HISS+SOC gives a slab cut parallel to the (100) plane of Fr₄OCl₂ (about 14 Å thick (on the ordered crystal's own axes), with Cs for the outermost Fr) an ionization potential (IP) of 3.15 eV.
r2SCAN meta-GGA predicts that the (010) surface of BeZnSe2 [Pmc21] (19.8 Å film) has an ionization potential (IP) of 5.89 eV.
r2SCAN meta-GGA predicts that a (112̄0)-oriented surface of InAl₃BAs₅ [#160] (7.9 Å film) has an ionization potential (IP) of 5.32 eV.
r2SCAN+D3(BJ)-ATM gives a (1 0 0)-oriented surface of strontium tellurate (SrTeO₄) [#60] (8.4 Å film) an ionization potential (IP) of 6.69 eV.
HISS+SOC gives a (101̄0)-oriented surface of lead cadmium sulfide Pb₅CdS₆ [#164] (10.7 Å film) an ionization potential (IP) of 5.43 eV.
WC gives a (1 1 0)-oriented surface of magnesium manganese gallium nitride Mg₂MnGaN₄ [#31] (8.5 Å film) an ionization potential (IP) of 3.25 eV.
r2SCAN+rVV10 predicts that As_P in a sheet of NaAlP₂Se₆ (25% As) has an ionization potential (IP) of 6.43 eV.
r2SCAN+rVV10 gives the (11-20) surface of MgPbS2 [R-3m] (7.8 Å film) an ionization potential (IP) of 5.36 eV.
r2SCAN meta-GGA gives neutral V_La in a sheet of LaHI₂ (64-atom cell) an ionization potential (IP) of 6.50 eV.
HISS gives the (010) surface of Hg3S2Se [Cc] (19.0 Å film) an ionization potential (IP) of 6.22 eV.
HSE06 hybrid DFT gives a (112̄0)-oriented surface of YTlGeBr₆ [#149] (3.6 Å film) (remark: doubtful: the cell's symmetry or starting geometry may have kept it from a lower structure) an ionization potential (IP) of 7.11 eV.
HSE06 hybrid DFT predicts that a neutral Ca vacancy in a sheet of Ca2MnBr6 (27-atom cell) has an ionization potential (IP) of 7.83 eV.
HSE06 hybrid DFT gives a (0 0 1)-oriented surface of magnesium zirconium nitride MgZrN₂ [#62] (11.1 Å film) an ionization potential (IP) of 4.16 eV.
HSE06 hybrid DFT predicts that a (0 1 0)-oriented surface of Ga₃PAs₂ [#9] (11.8 Å film) has an ionization potential (IP) of 5.46 eV.
HSE03 predicts that a (1 0 0)-oriented surface of ordered Cd₀.₂Hg₀.₂Zn₀.₆Se [#44] (6.2 Å film) has an ionization potential (IP) of 5.74 eV.
GGA-PBEsol gives a (112̄0)-oriented surface of InSbSnS [#160] (9.5 Å film) an ionization potential (IP) of 4.66 eV.
SOGGA predicts that an ultrathin sheet of hafnium tin platinum selenide HfSnPtSe₆ [#146] (1 layer) has an ionization potential (IP) of 5.68 eV.
PBEsol+D3(BJ) gives a (1 0 0)-oriented surface of ordered In₀.₄Al₀.₆P [#5] (4.4 Å film) an ionization potential (IP) of 4.66 eV.
r2SCAN+D3(BJ) predicts that a (112̄0)-oriented surface of HgZn₂S₂Se [#160] (3.9 Å film) has an ionization potential (IP) of 6.26 eV.
DFT-LDA predicts that a (1 0 0)-oriented surface of potassium platinum hydride K₂PtH₄ [#136] (13.9 Å film) has an ionization potential (IP) of 5.01 eV.
rVV10 predicts that a sheet of YSI [Pmmn] (1 layer) has an ionization potential (IP) of 6.66 eV.
HSE06 hybrid DFT gives the (100) surface of Cs2NiH4 [I4/mmm] (15.2 Å film) an ionization potential (IP) of 4.11 eV.
SOGGA gives a (1 0 0)-oriented surface of rubidium gold iodide Rb₃AuI₂ [#139] (10.2 Å film) an ionization potential (IP) of 4.81 eV.
HSE06 hybrid DFT predicts that a (112̄0)-oriented surface of potassium yttrium oxide KYO₂ [#194] (3.4 Å film) has an ionization potential (IP) of 4.81 eV.